Simulation summary

Crystal	Case	Functional	Remark	Thermodynamic threshold energy at 0 K [eV]
gas-phase dissociative electron attachment e⁻ + ZnCpCl → ZnCp + Cl⁻	-	ωB97M-V//ωB97X-D3(BJ)	not checked against measurements	0.81
the gas-phase dissociative ionization e⁻ + Ga(NHMe) → Ga⁺ + NHMe + 2 e⁻	-	B2GP-PLYP-D3(BJ)//ωB97X-D3(BJ)	not checked against measurements	9.34
EI fragmentation pathway CoF + e⁻ → Co⁺ + F + 2e⁻ (gas phase)	-	CCSD(T)//ωB97X-D3(BJ)	not checked against measurements; a ground state's spin is unsure	12.22
Cl⁻ production by DEA to gas-phase SnHCl₂ with SnHCl as the neutral fragment	-	B2GP-PLYP-D3(BJ)//ωB97X-D3(BJ)	not checked against measurements	-1.13
gas-phase dissociative electron attachment e⁻ + GaH2(NEtMe) → GaH2⁻ + NEtMe	-	r2SCAN-D4//ωB97X-D3(BJ)	not checked against measurements	2.08
the gas-phase dissociative ionization e⁻ + CH2=CHCN → C2H3⁺ + CN + 2 e⁻	parent molecule: acrylonitrile	ωB97M-V//ωB97X-D3(BJ)	-	14.36
gas-phase dissociative electron attachment e⁻ + Ir(allyl)2 → Ir(allyl)⁻ + allyl	-	r2SCAN-D4//ωB97X-D3(BJ)	not checked against measurements	2.77
gas-phase dissociative ionization e⁻ + Si(tBu)F2 → SiF2⁺ + tBu + 2 e⁻	-	PBE0-D3(BJ)//ωB97X-D3(BJ)	not checked against measurements	12.08
EI fragmentation pathway OsI + e⁻ → Os⁺ + I + 2e⁻ (gas phase)	-	r2SCAN-D4//ωB97X-D3(BJ)	not checked against measurements; an electronic state is unsure	11.02
ionizing electron–SiH₂(C₂H₄) collision producing SiH₂ + C₂H₄⁺ + 2e in the gas phase	-	B2GP-PLYP-D3(BJ)//ωB97X-D3(BJ)	not checked against measurements	12.20
GeFCl⁻ + Cl dissociation channel of electron attachment to an isolated GeFCl₂ molecule	-	PBE0-D3(BJ)//ωB97X-D3(BJ)	not checked against measurements	0.73
gas-phase reaction e + SiHBr → SiBr + H⁺ + 2e	-	ωB97M-V//ωB97X-D3(BJ)	not checked against measurements	16.57
the gas-phase dissociative ionization e⁻ + Ru(CO)2(NH3) → Ru(CO)(NH3) + CO⁺ + 2 e⁻	-	PBE0-D3(BJ)//ωB97X-D3(BJ)	not checked against measurements	16.03
dissociative electron attachment to gas-phase MoBr(CO)₂ producing MoBr(CO)⁻ and CO	-	PBE0-D3(BJ)//ωB97X-D3(BJ)	not checked against measurements; a ground state's spin is unsure	-0.08
the gas-phase dissociative electron attachment e⁻ + AgH → Ag + H⁻	-	CCSD(T)//ωB97X-D3(BJ)	not checked against measurements	1.57
the gas-phase ion-pair formation e⁻ + TaFCl → TaF⁺ + Cl⁻ + e⁻	-	B2GP-PLYP-D3(BJ)//ωB97X-D3(BJ)	not checked against measurements; a ground state's spin is unsure	9.12